r2SCAN+rVV10 run on As2BeSi (Pna21, No. 33), (210) surface finished: surface energy = 1.09 J/m2
DFT (r2SCAN) run on Ba3In4Ir4 (I-43m, No. 217), (321) surface finished: surface energy = 0.89 J/m2
DFT (r2SCAN) run on CdGeNa2S4 (I-4, No. 82), (100) surface finished: surface energy = 0.41 J/m2
DFT (PBEsol) run on GaZr4N3 (P63/mmc), (10-12) surface finished: surface energy = 2.14 J/m2
DFT (r2SCAN) run on BaMgTe2 (Pnma, No. 62), (100) surface finished: surface energy = 0.45 J/m2
DFT (r2SCAN) run on HeHf2Lu2O7 (Fd-3m, No. 227), (111) surface (remark: may be polar) finished: surface energy = 1.20 J/m2
r2SCAN+rVV10 run on ZrNbAl6 (P4/mmm), (112) surface finished: surface energy = 1.87 J/m2
DFT (r2SCAN) run on Ru2ScTa (Fm-3m, No. 225), (110) surface finished: surface energy = 2.55 J/m2
DFT (r2SCAN) run on KO3Ta (Pm-3m, No. 221), (310) surface finished: surface energy = 1.13 J/m2
DFT (LDA) run on MgN5Zr4 (I4/m, No. 87), (001) surface finished: surface energy = 1.74 J/m2
DFT (r2SCAN) run on MnAl2Ge (Cmcm), (111) surface finished: surface energy = 1.23 J/m2
r2SCAN+rVV10 run on Bi4P3Te (Pm, No. 6), (001) surface finished: surface energy = 0.36 J/m2
r2SCAN+rVV10 run on MgAu2Ga (P63/mmc), (10-12) surface finished: surface energy = 1.20 J/m2
r2SCAN+rVV10 run on AgCd2GaSe4 (Cm, No. 8), (31-1) surface finished: surface energy = 0.42 J/m2
DFT (r2SCAN) run on Bi2SnZn (I-42d, No. 122), (116) surface finished: surface energy = 0.42 J/m2
DFT (r2SCAN) run on Lu5Ge3 (P63/mcm), (0001) surface, another cut finished: surface energy = 1.37 J/m2